WV3Se8, neutral vanadium vacancy defect (site 3 of 3) in a sheet, 36-atom host supercell
functional: HSE06 hybrid DFT
workfunction: 5.24 eV